DFT results

GaCI (P-3m1) / LDA / density of states within about 0.2 eV of the Fermi level 0.311 states/eV per atom
IrCuAl2 (P63mc), uniaxially strained by -2.4% along [1-100] / PBEsol / density of states within about 0.2 eV of the Fermi level 0.391 states/eV per atom / energy relative to the unstrained cell 5.521 meV/atom / uniaxial stress, positive in tension -5.038 GPa
TaS2, sheet, +1% biaxial strain in its plane / MS2 / density of states within about 0.2 eV of the Fermi level 0.513 states/eV per atom / energy relative to the unstrained cell 2.315 meV/atom / mean in-plane stress, positive in tension 1.200 N/m
InGa4P2Sb3 (R3m), +0.75% biaxial strain in the (0001) plane / PBEsol / density of states within about 0.2 eV of the Fermi level 0.034 states/eV per atom / energy relative to the unstrained cell 1.056 meV/atom / mean in-plane stress, positive in tension 0.942 GPa
VWS2Se2, sheet, on the lattice of NbWS2Se2 / PBE / density of states within about 0.2 eV of the Fermi level 0.539 states/eV per atom
AuCuSn2 (P-3m1), under uniaxial strain of +3% in the [0001] direction, other dimensions fixed / PBEsol / density of states within about 0.2 eV of the Fermi level 0.338 states/eV per atom / mean Fermi velocity 11.03 10⁵ m/s / uniaxial stress, positive in tension 4.511 GPa
PdPt2NiSi4 (Pm), at 2 GPa / r2SCAN / density of states within about 0.2 eV of the Fermi level 0.256 states/eV per atom
IrAu3N (Pm-3m) / revPBE / density of states within about 0.2 eV of the Fermi level 0.824 states/eV per atom
rock salt titanium nitride (Fm-3m), [110]–[001] shear strain: +5.4% / PBEsol / density of states within about 0.2 eV of the Fermi level 0.420 states/eV per atom / mean Fermi velocity 7.002 10⁵ m/s
rock salt cadmium telluride (Fm-3m) / PBE / density of states within about 0.2 eV of the Fermi level 0.450 states/eV per atom / mean Fermi velocity 5.263 10⁵ m/s
beta-scandium / PBE / density of states within about 0.2 eV of the Fermi level 2.589 states/eV per atom / mean Fermi velocity 2.241 10⁵ m/s / energy relative to the hcp structure 104.8 meV/atom
Ta5As4 (I4/m) / PBE / density of states within about 0.2 eV of the Fermi level 0.362 states/eV per atom